Simulation summary

Formula  Symmetry  Case  Theory  Remark  Result
rhombohedral Sn2TaZrO6  R3m, No. 160  -  MACE-MPA-0 (machine-learned potential)  without LO-TO splitting  highest optical phonon frequency at Γ 632 cm-1
cubic spinel CdIn2O4  -  at 12 GPa  DD-r²SCANH  -  calculated E_gap 3.58 eV